[DFT-PBEsol] CaSnN2 (space group R-3m): ρ = 4.136 g/cc, mean nearest-neighbour distance = 2.038 angstrom, a-axis length = 3.758 angstrom, lattice parameter c = 18.39 angstrom, average Sn-site bond length (2 nearest neighbors) = 1.896 angstrom
[DFT-PBEsol] cubic InGa3Sb4 (space group #215): ρ = 5.602 g/cc, mean nearest-neighbour distance = 2.679 angstrom, a-axis length = 6.218 angstrom, average distance d_avg from Ga to the 4 nearest atoms = 2.664 angstrom, average distance d_avg from In to the 4 nearest atoms = 2.781 angstrom